Calculated properties

Within optB88-vdW on rev-vdW-DF2 geometries, an ordered monolayer of the phosphonic acid C8H19O3P (R-PO(OH)2 → RPO3H* + ½ H2, R = octyl) on bare CoSi2(111), ending in a Si-Co-Si trilayer (3.28 molecules/nm², 2 per cell) (remark: not checked against measurements; includes a rearrangement of the surface) is found to have a reaction energy per molecule relative to the uncoated surface and gas-phase molecules (negative = favorable) of -2.70 eV. An ordered monolayer of the alcohol C12H26O (R-OH → RO* + ½ H2, R = dodecyl) on bare RuAl(110) (3.99 molecules per nm², 1 per cell) was studied in rev-vdW-DF2 (remark: not checked against measurements; r2SCAN+rVV10's magnetism here may be an artefact), where its reaction energy per molecule relative to the uncoated surface and gas-phase molecules (negative = favorable) equals -2.03 eV, its grafting energy per unit area from the vapour onto the ungrafted surface (negative = favourable) equals -8.1 eV/nm² and its work function of the bare surface equals 4.95 eV. An ordered monolayer of the aminosilane C14H16F17NSi (O-H* + R-SiMe2(NMe2) → O-SiMe2R* + HNMe2, R = 1H,1H,2H,2H-perfluorodecyl) on m-HfO2(-111) (hydroxylated, terminal OH 2.3/nm², bridging OH 2.3/nm²) (2.29 molecules/nm², 1 per cell) was studied in rev-vdW-DF2 (remark: not checked against measurements), where its reaction energy per molecule relative to the uncoated surface and gas-phase molecules (negative = favorable) equals -1.56 eV and its grafting energy per unit area from the vapour onto the ungrafted surface (negative = favourable) equals -3.6 eV/nm². Within r²SCAN+rVV10 on rev-vdW-DF2 geometries, an ordered monolayer of the carboxylic acid C7H5F9O2 (R-COOH → RCOO* + ½ H2, R = 1H,1H,2H,2H-perfluorohexyl) on clean aluminum (111) surface (2.9 molecules/nm², 1 per cell) (remark: not checked against measurements; a thicker slab binds a little more weakly) is found to have a reaction energy per molecule relative to the uncoated surface and gas-phase molecules (negative = favorable) of -2.26 eV. An ordered monolayer of the thiol C11H22S (R-SH → RS* + ½ H2, R = undec-10-enyl) on clean cobalt (0001) surface (5.44 molecules/nm², 2 per cell) was studied in optB88-vdW on rev-vdW-DF2 geometries (remark: not checked against measurements), where its reaction energy per molecule relative to the uncoated surface and gas-phase molecules (negative = favorable) equals -2.82 eV. An ordered monolayer of the alcohol C4H10O (R-OH → RO* + ½ H2, R = butyl) on clean rhodium (111) surface (5.36 molecules/nm², 1 per cell) was studied in optB88-vdW on rev-vdW-DF2 geometries (remark: not checked against measurements), where its reaction energy per molecule relative to the uncoated surface and gas-phase molecules (negative = favorable) equals -0.66 eV. Within BEEF-vdW on rev-vdW-DF2 geometries, an ordered monolayer of the thiol C4H10S (R-SH → RS* + H*, R = butyl, H* on a surface anion) on pristine GaN(10-10) (3.04 molecules/nm², 1 per cell) (remark: not checked against measurements) is found to have a reaction energy per molecule relative to the uncoated surface and gas-phase molecules (negative = favorable) of -2.65 eV. An ordered monolayer of the alkyne C12H5F17 (R-C≡CH → RCC* + ½ H2, R = 1H,1H,2H,2H-perfluorodecyl) on clean copper (100) surface (2.25 molecules/nm², 1 per cell) was studied in BEEF-vdW on rev-vdW-DF2 geometries (remark: not checked against measurements), where its reaction energy per molecule relative to the uncoated surface and gas-phase molecules (negative = favorable) equals -1.33 eV and its work function of the bare surface equals 4.73 eV. Within BEEF-vdW on rev-vdW-DF2 geometries, an ordered monolayer of the thiol C6H5F9S (R-SH → RS* + ½ H2, R = 1H,1H,2H,2H-perfluorohexyl) on clean platinum (111) surface (2.5 molecules/nm², 1 per cell) (remark: not checked against measurements) is found to have a reaction energy per molecule relative to the uncoated surface and gas-phase molecules (negative = favorable) of -1.62 eV and a work function of the bare surface of 5.92 eV. Within optB88-vdW on rev-vdW-DF2 geometries, an ordered monolayer of the phosphonic acid C10H6F17O3P (R-PO(OH)2 → RPO3H* + ½ H2, R = 1H,1H,2H,2H-perfluorodecyl) on clean titanium (0001) surface (2.69 molecules/nm², 1 per cell) (remark: not checked against measurements; r2SCAN+rVV10's magnetism here may be an artefact; a packing that reacted further is lower, so the layer may not last; without spin, though the layer may be magnetic) is found to have a reaction energy per molecule relative to the uncoated surface and gas-phase molecules (negative = favorable) of -5.34 eV. An ordered monolayer of the carboxylic acid C9H18O2 (R-COOH → RCOO* + H*, R = octyl, H* on a surface anion) on bare AlN(10-10) (4.32 molecules per nm², 2 per cell) was studied in r²SCAN+rVV10 on rev-vdW-DF2 geometries (remark: not checked against measurements), where its reaction energy per molecule relative to the uncoated surface and gas-phase molecules (negative = favorable) equals -4.76 eV. Within r²SCAN+rVV10 on rev-vdW-DF2 geometries, an ordered monolayer of the phosphonic acid C6H7O3P (R-PO(OH)2 → RPO3H* + H*, R = phenyl, H* on a surface anion) on bare β-Ga2O3(010) (2.91 molecules per nm², 2 per cell) (remark: not checked against measurements; the uncoated surface has a lower, rebuilt form; protons moved, so the layer isn't quite the equation's product; includes a rearrangement of the surface) is found to have a reaction energy per molecule relative to the uncoated surface and gas-phase molecules (negative = favorable) of -4.56 eV. Within rev-vdW-DF2, an ordered monolayer of the amine C4H11N (R-NH2 → RNH2*, R = butyl) on bare β-Mo2N(001) (3.69 molecules/nm², 2 per cell) (remark: not checked against measurements; r2SCAN+rVV10's magnetism here may be an artefact; the uncoated surface has a lower, rebuilt form) is found to have a reaction energy per molecule relative to the uncoated surface and gas-phase molecules (negative = favorable) of -1.44 eV and a grafting energy per unit area from the vapour onto the ungrafted surface (negative = favourable) of -5.3 eV/nm². Within optB88-vdW on rev-vdW-DF2 geometries, an ordered monolayer of the thiol C8H18S (R-SH → RS* + H*, R = octyl, H* on a surface anion) on pristine RuO2(110) (3.4 molecules/nm², 2 per cell) (remark: not checked against measurements; r2SCAN+rVV10's magnetism here may be an artefact; without spin, though the layer may be magnetic) is found to have a reaction energy per molecule relative to the uncoated surface and gas-phase molecules (negative = favorable) of -2.95 eV. Within r²SCAN+rVV10 on rev-vdW-DF2 geometries, an ordered monolayer of the phosphonic acid C11H25O4P (R-PO(OH)2 → RPO3H* + H*, R = 11-hydroxyundecyl, H* on a surface anion) on clean wurtzite ZnO(10-10) slab (2.39 molecules/nm², 2 per cell) (remark: not checked against measurements; protons moved, so the layer isn't quite the equation's product) is found to have a reaction energy per molecule relative to the uncoated surface and gas-phase molecules (negative = favorable) of -4.33 eV. An ordered monolayer of the amine C18H39N (R-NH2 → RNH2*, R = octadecyl) on clean rutile GeO2(110) slab (2.8 molecules/nm², 1 per cell) was studied in optB88-vdW on rev-vdW-DF2 geometries (remark: not checked against measurements; sensitive to the slab's thickness), where its reaction energy per molecule relative to the uncoated surface and gas-phase molecules (negative = favorable) equals -3.90 eV. Within rev-vdW-DF2, an ordered monolayer of the carboxylic acid C12H25NO2 (R-COOH → RCOO* + ½ H2, R = 11-aminoundecyl) on clean tantalum (110) surface (4.35 molecules/nm², 1 per cell) (remark: not checked against measurements; a carboxylate has bent over, and binds through its carbon too) is found to have a reaction energy per molecule relative to the uncoated surface and gas-phase molecules (negative = favorable) of -4.25 eV and a grafting energy per unit area from the vapour onto the ungrafted surface (negative = favourable) of -18.5 eV/nm². An ordered monolayer of the thiol C7H8S (R-SH → RS* + H*, R = benzyl, H* on a surface anion) on bare α-Al2O3(0001) (5.11 molecules per nm², 2 per cell) was studied in r²SCAN+rVV10 on rev-vdW-DF2 geometries (remark: not checked against measurements), where its reaction energy per molecule relative to the uncoated surface and gas-phase molecules (negative = favorable) equals -1.90 eV. An ordered monolayer of the phosphonic acid C11H26NO3P (R-PO(OH)2 → RPO3H* + ½ H2, R = 11-aminoundecyl) on clean iridium (111) surface (5.24 molecules/nm², 1 per cell) was studied in optB88-vdW on rev-vdW-DF2 geometries (remark: not checked against measurements; a thicker slab probably binds a little more strongly), where its reaction energy per molecule relative to the uncoated surface and gas-phase molecules (negative = favorable) equals -2.58 eV. An ordered monolayer of the amine C12H27N (R-NH2 → RNH2*, R = dodecyl) on pristine (001) facet of monoclinic-phase ZrO2 (2.48 molecules/nm², 2 per cell) was studied in rev-vdW-DF2 (remark: not checked against measurements; the surface may rebuild to a lower form; includes a rearrangement of the surface), where its reaction energy per molecule relative to the uncoated surface and gas-phase molecules (negative = favorable) equals -2.41 eV and its grafting energy per unit area from the vapour onto the ungrafted surface (negative = favourable) equals -6.0 eV/nm². Within BEEF-vdW on rev-vdW-DF2 geometries, an ordered monolayer of the alkene C6H12 (Ge-H* + R-CH=CH2 → Ge-CH2CH2R*, R = butyl) on Ge(111) with a full monolayer of atomic H in atop positions (4.81 molecules/nm², 2 per cell) (remark: not checked against measurements) is found to have a reaction energy per molecule relative to the uncoated surface and gas-phase molecules (negative = favorable) of -1.28 eV. An ordered monolayer of the amine C18H39N (R-NH2 → RNH2*, R = octadecyl) on pristine ZrN(100) (4.77 molecules/nm², 1 per cell) was studied in optB88-vdW on rev-vdW-DF2 geometries (remark: not checked against measurements), where its reaction energy per molecule relative to the uncoated surface and gas-phase molecules (negative = favorable) equals -2.96 eV. Within optB88-vdW on rev-vdW-DF2 geometries, an ordered monolayer of the alkyne C8H6 (R-C≡CH → RCC* + ½ H2, R = phenyl) on pristine TiN(100) (3.2 molecules/nm², 2 per cell) (remark: not checked against measurements) is found to have a reaction energy per molecule relative to the uncoated surface and gas-phase molecules (negative = favorable) of -0.90 eV. An ordered monolayer of the amine C4H11N (R-NH2 → RNH2*, R = butyl) on clean niobium (110) surface (5.21 molecules/nm², 2 per cell) was studied in rev-vdW-DF2 (remark: not checked against measurements), where its reaction energy per molecule relative to the uncoated surface and gas-phase molecules (negative = favorable) equals -1.08 eV, its grafting energy per unit area from the vapour onto the ungrafted surface (negative = favourable) equals -5.7 eV/nm² and its work function of the bare surface equals 4.70 eV.